W adatoms on W(110), 1.14 nm² surface supercell by r2SCAN+rVV10//rev-vdW-DF2 (remark: not checked against measurements; at best metastable in rev-vdW-DF2; a forced packing, past saturation) -> average formation energy per adsorbate at a coverage of 14.9 nm⁻², relative to bulk W 0.35 eV
an adlayer of C2H5 on Al/Co-terminated CoAl(110), 0.91 nm² cell by RPBE//rev-vdW-DF2 (remark: not checked against measurements) -> adlayer formation energy per adsorbate at 7.7/nm², with gaseous CH4 and H2 as reference states 2.52 eV, adlayer formation energy per adsorbate at 8.8/nm², with gaseous CH4 and H2 as reference states 2.80 eV